Computed values

formula  symmetry  method  lattice parameter a [Å]  unit cell dimension b [Å]  unit-cell edge length c [Å]
Sc3IrO  Cmcm, no. 63  r2SCAN  3.301  11.52  8.477